DFT results

r2SCAN meta-GGA gives ZnCu2In2S5 (P1) a ΔHf of -0.68 eV atom⁻¹.
r2SCAN meta-GGA predicts that Pb2ZrSnO6 (#123) has a ΔHf of -2.16 eV atom⁻¹.
HSE06 hybrid DFT predicts that ScTaN2O (#69) has a ΔHf of -1.80 eV atom⁻¹.
r2SCAN meta-GGA gives SrLaAlO4 (#107) a ΔHf of -3.45 eV atom⁻¹.